DFT results

- CaAu8Al4 (space group I4/mmm): r2SCAN Ca 3d partial density of states at the Fermi level per eV per Ca atom 0.33, Au 5d partial density of states at the Fermi level per eV per Au atom 0.085, Al 3p partial density of states at the Fermi level per eV per Al atom 0.31
- MnSn3 (space group Cmce): r2SCAN Mn 3d partial density of states at the Fermi level per eV per Mn atom 0.57, Sn 5s partial density of states at the Fermi level per eV per Sn atom 0.057, Sn 5p partial density of states at the Fermi level per eV per Sn atom 0.36
- Ba2Pd6BAs (space group R-3m): r2SCAN Ba 5d partial density of states at the Fermi level per eV per Ba atom 0.38, Pd 4d partial density of states at the Fermi level per eV per Pd atom 0.30, B 2p partial density of states at the Fermi level per eV per B atom 0.53, As 4s partial density of states at the Fermi level per eV per As atom 0.042, As 4p partial density of states at the Fermi level per eV per As atom 0.62
- Ca3Cu2Al2 (space group Pbcm): r2SCAN Ca 3d partial density of states at the Fermi level per eV per Ca atom 0.42, Cu 3d partial density of states at the Fermi level per eV per Cu atom 0.10, Al 3p partial density of states at the Fermi level per eV per Al atom 0.68